FeScSi in I4/mmm, #139
functional: HISS
DOS near EF (about ±0.2 eV): 0.162 states/eV per atom

MgZr2In in P4/mmm, Sn substituting for In, 1 in 8
functional: r2SCAN meta-GGA
a-axis lattice constant: 4.415 Å
cell parameter along the c axis: 4.480 Å
mean dopant-site bond length (CN = 12): 3.136 Å
relative change in volume per atom: -0.001 %

Pd5Sn in R32
functional: r2SCAN meta-GGA
formation energy: -0.35 eV per atom

Bi4TiHf3 in Pmmn, #59
functional: HSE06+D3(BJ)
theoretical band gap: 0.00 eV